Simulation summary

Formula, System, Theory, Remark, Result
Ge(111) surface with each topmost Ge atom bonded to one H atom, "etch step (*Ge)3GeH + I(g) → (*Ge)3Ge• + HI(g) (I• taking H), 1.25 nm² cell", HSE06-D3(BJ)//r2SCAN+rVV10 with a ωB97M-V cluster correction, not checked against measurements; without the halogen atom's spin-orbit coupling, overall reaction energy (isolated reactants to isolated products) -0.11 eV
α-cristobalite SiO2(101) with 4.9 single silanols per nm², "etch step (*CH2)2(*O)SiF + HF(g) + NH3(g) → (*CH2)(*O)SiF2 + *CH3 + NH3(g) (HF breaking the Si-C back bond, with NH3 as the proton's relay; CH2 in place of two of the site's O neighbours), 1.63 nm² cell", rev-vdW-DF2//r2SCAN+rVV10, not checked against measurements, "overall reaction energy, separated reactants to separated products -0.81 eV; reaction energy to the adsorbed products, referenced to the separated reactants, excluding desorption -0.99 eV; product desorption energy 0.17 eV"